DFT results

[HSE06+D3] defect chalcopyrite CdIn2Se4 in I-4: calculated least direct gap = 1.88 eV, density = 5.67 g/cm³, energy above competing phases = -30 meV/atom [observed: smallest direct gap = 1.49 eV (β, absorption edge), density = 5.54 g/cm³ (β)]
[DFT-HSE06] Ba3Sn2O7 in I4/mmm: calculated least direct gap = 3.95 eV, calculated band gap with spin-orbit coupling = 3.61 eV, density = 6.86 g/cm³, energy above competing phases = -1 meV/atom